First-principles data

Zn3Al2S6 in Cm | MPB, on r2SCAN with the gap of HSE06 | smallest distance between the centers of two waveguides for 1550 nm light: 2005 nm
Ag2AlBSe4 in I-4 | MPB, on r2SCAN+rVV10 with the gap of HSE06 | smallest distance between the centers of two waveguides for 1550 nm light: 1488 nm